First-principles data

According to LDA on r2SCAN+rVV10 geometries, a freestanding (001)-oriented brookite (Pbca) TiO2 film 6 cation layers thick (orientation given for a 9.2 × 5.4 × 5.1 Å bulk cell, each surface carrying 5 adsorbed H2O per 50 Å²) (remark: not checked against measurements; these methods wrongly put other TiO2 phases below rutile) has an energy relative to the bulk rutile (P42/mnm) phase and free H2O at 0 K of -271.2 meV per cation and an energy of the crystal that it was cut from relative to the bulk rutile (P42/mnm) phase of -31.7 meV per cation.